## amorphous InGaZnO4 of low density (4.75 g/cm³), Zn atom (bonded to 3 O; to 4 O without the defect; 2.28 Å from the defect) at an O vacancy (charge +2; the missing O was bonded to 1 In and 3 Zn; nearest metals In at 2.0 Å, Zn at 2.0 Å, Zn at 2.3 Å, Zn at 3.1 Å and Zn at 3.2 Å)
r2SCAN results
remark: such values missed their lab check; a learned potential made the glass
⁶⁷Zn C_Q: 44.2 MHz
asymmetry η_Q of the quadrupole coupling tensor: 0.81